| crystal | case | method | surface energy [J/m2] |
|---|---|---|---|
| B1 barium oxide(1 1 0) surface | 11.7 Å slab | MACE-MPA-0 (machine-learned potential) | 0.64 |